We ran PBE0-D3(BJ)//ωB97X-D3(BJ) on the gas-phase abstraction Rh(C2H4)2(acac) + CH3 → Rh(CH3C(O)CHC(CH2)O)(C2H4)2 + CH4 (acac: acetylacetonate) (remark: the same calculation in ωB97M-V missed its lab check on activation energies) and found that its activation enthalpy at 298 K (from separated reactants, doublet path) is 23.5 kJ/mol. We ran r²SCAN-D4//PBE0-D3(BJ) on the gas-phase reaction AsH2(OiPr) → AsH3 + Me2CO (remark: not checked against measurements) and found that its activation enthalpy at 298 K (one step) is 251.4 kJ/mol. When the gas-phase reaction Cd(NMe2)2 → CdH(NMe2) + MeN=CH2 is calculated with CCSD(T)//PBE0-D3(BJ) (remark: not checked against measurements), the activation enthalpy at 298 K (one step) is 174.8 kJ/mol. When the gas-phase reaction Ga(NEtMe) → GaH + MeN=CHMe is calculated with CCSD(T)//PBE0-D3(BJ) (remark: not checked against measurements; the saddle lies below the separated products), the activation enthalpy at 298 K (one step) is 136.2 kJ/mol. We ran PBE0-D3(BJ) on the gas-phase reaction B(OEt)3 + H2S → B(OEt)2(SH) + EtOH (remark: not checked against measurements; the barrier from the reactants' complex may be much higher) and found that its activation enthalpy at 298 K (one step, from separated reactants) is 101.2 kJ/mol and its activation entropy at 298 K and 1 bar (one step, from separated reactants) is -148 J/(mol K). When the gas-phase reaction IrCl3 + H2 → IrHCl2 + HCl is calculated with CCSD(T)//ωB97M-V (remark: not checked against measurements; the program warned about an electronic state; oxidative addition wasn't searched), the activation enthalpy at 298 K (one step, from separated reactants) is 16.9 kJ/mol. We ran ωB97M(2)//PBE0-D3(BJ) on the gas-phase reaction Al(iBu)3 → AlH(iBu)2 + Me2C=CH2 (remark: the same calculation in ωB97M-V missed its lab check) and found that its activation enthalpy at 298 K (one step) is 109.7 kJ/mol. We ran PBE0-D3(BJ)//ωB97X-D3(BJ) on the gas-phase reaction Ru(tmm)(CO)2 + HOSiH2OSiH2OH → RuH(OSiH2OSiH2OH)(tmm)(CO)2 (second reactant: a molecular model of a pair of neighbouring silanols; surface modeled: silica; tmm: trimethylenemethane) (remark: not checked against measurements; a proton relay through the neighboring OH wasn't searched, and can be far lower) and found that its activation enthalpy at 298 K (from separated reactants, triplet path) is 215.8 kJ/mol. When the gas-phase reaction cyclo[CH2CH2CH2CH2CH2CH2CH2CH2] → cyclo[CH2CH2CH2CH2CH2CH2CHCH] + H2 is calculated with r²SCAN+rVV10//PBE0-D3(BJ) (remark: the same calculation in ωB97M-V missed its lab check on main-group barriers), the activation enthalpy at 298 K (one step) is 460.2 kJ/mol. We ran PBE0-D3(BJ) on the gas-phase reaction Al(OEt)3 → AlH(OEt)2 + MeCHO (remark: not checked against measurements; the saddle lies below the separated products) and found that its activation enthalpy at 298 K (one step) is 158.8 kJ/mol and its activation entropy at 298 K and 1 bar (one step) is -1 J/(mol K). When the gas-phase reaction Rh(iPr-amd)(chd) + H2 → RhH(chd) + HiPr-amd (chd: 1,3-cyclohexadiene, iPr-amd: N,N'-diisopropylacetamidinato) is calculated with CCSD(T)//PBE0-D3(BJ) (remark: not checked against measurements; the saddle lies below the separated products; oxidative addition wasn't searched), the activation enthalpy at 298 K (one step, from separated reactants) is 59.5 kJ/mol. When the bimolecular gas-phase exchange ReCl₅ + Si₂H₆ → ReHCl₄ + SiH₃SiH₂Cl is calculated with PW6B95-D3(BJ)//ωB97X-D3(BJ) (remark: not checked against measurements; strong spin-orbit coupling is left out), the activation enthalpy at 298 K (from separated reactants, triplet path) is 36.9 kJ/mol. When the gas-phase reaction Al(iPr-amd)(C2H5)2 → AlH(iPr-amd)(C2H5) + C2H4 (iPr-amd: N,N'-diisopropylacetamidinate) is calculated with r²SCAN-D4//PBE0-D3(BJ) (remark: the same calculation in ωB97M-V missed its lab check on main-group barriers), the activation enthalpy at 298 K (one step) is 196.2 kJ/mol. When the gas-phase reaction OsCp2 + HF → OsCpF + CpH is calculated with ωB97M(2)//PBE0-D3(BJ) (remark: not checked against measurements; the saddle lies below the separated products; the barrier from the reactants' complex may be much higher), the activation enthalpy at 298 K (one step, from separated reactants) is 207.1 kJ/mol. We ran ωB97M(2)//PBE0-D3(BJ) on the gas-phase reaction GeEt4 → GeHEt3 + C2H4 (remark: not checked against measurements) and found that its activation enthalpy at 298 K (one step) is 379.0 kJ/mol. When the gas-phase reaction SeBr2 + NH3 → SeBr(NH2) + HBr is calculated with ωB97M(2)//PBE0-D3(BJ) (remark: not checked against measurements; the barrier from the reactants' complex may be much higher), the activation enthalpy at 298 K (one step, from separated reactants) is 29.1 kJ/mol.